Formula	Symmetry	Case	Functional	Remark	Result
W	Im-3m, no. 229	uniaxial strain ⊥ (110), zero transverse strain	GGA-PBEsol	not checked against measurements; in r2SCAN an instability sets in before the peak	uniaxial-strain ideal strength σ$_{ideal}$ at the first Cauchy stress maximum 55.6 GPa; critical engineering strain ε$_c$ at peak tensile stress 27 %
TaN	P-6m2, no. 187	WC-type, uniaxial strain perpendicular to (0001), lateral lattice parameters fixed	r²SCAN	not checked against measurements; in r2SCAN an instability sets in before the peak	uniaxial-strain ideal strength σ$_{ideal}$ at the first Cauchy stress maximum 116.8 GPa; critical engineering strain ε$_c$ at peak tensile stress 33 %; theoretical strength as a fraction of the constrained modulus 0.135
NbLiO$_3$	R3c, no. 161	LiNbO$_3$-type, uniaxial strain perpendicular to (11-20), lateral lattice parameters fixed	r²SCAN	not checked against measurements	uniaxial-strain ideal strength σ$_{ideal}$ at the first Cauchy stress maximum 10.2 GPa; critical engineering strain ε$_c$ at peak tensile stress 7.5 %; theoretical strength as a fraction of the constrained modulus 0.049
Cu	Fm-3m, no. 225	uniaxial strain ⊥ (111), zero transverse strain	RPBE	not checked against measurements; in r2SCAN an instability sets in before the peak	uniaxial-strain ideal strength σ$_{ideal}$ at the first Cauchy stress maximum 18.9 GPa; critical engineering strain ε$_c$ at peak tensile stress 21 %
WSi$_2$	I4/mmm, no. 139	C11b structure, uniaxial strain perpendicular to (100), in-plane lattice parameters fixed	GGA-PBEsol	not checked against measurements; in r2SCAN an instability sets in before the peak	uniaxial-strain ideal strength σ$_{ideal}$ at the first Cauchy stress maximum 43.8 GPa; critical engineering strain ε$_c$ at peak tensile stress 21 %
TaLiO$_3$	R3c, no. 161	LiNbO$_3$-type, uniaxial strain perpendicular to (0001), lateral lattice parameters fixed	RPBE	not checked against measurements; in r2SCAN an instability sets in before the peak	uniaxial-strain ideal strength σ$_{ideal}$ at the first Cauchy stress maximum 22.9 GPa; critical engineering strain ε$_c$ at peak tensile stress 21 %
Ta	Im-3m	in uniaxial strain normal to (100), lateral lattice held	r²SCAN	not checked against measurements; in r2SCAN an instability sets in before the peak	uniaxial-strain ideal strength σ$_{ideal}$ at the first Cauchy stress maximum 35.8 GPa; critical engineering strain ε$_c$ at peak tensile stress 51 %; theoretical strength as a fraction of the constrained modulus 0.133
Ge	Fd-3m	in uniaxial strain normal to (111), lateral lattice held	RPBE	not checked against measurements	uniaxial-strain ideal strength σ$_{ideal}$ at the first Cauchy stress maximum 10.7 GPa; critical engineering strain ε$_c$ at peak tensile stress 16.5 %